{"formula": "orthorhombic titanium disilicide", "sg": "Fddd, #70", "case": "F at an interstitial site, a < b < c", "xc": "RPBE", "remark": "not checked against measurements; a host atom left its site as it relaxed", "E_f − E_f,min for F sites, Ti-rich limit bounded by zero native defect formation energy [eV]": 1.32, "E_f − E_f,min for F sites, Si-rich limit bounded by zero native defect formation energy [eV]": 1.34, "relative formation energy of F (most stable site = 0) at chemical potentials midway between the two limits [eV]": 0.48}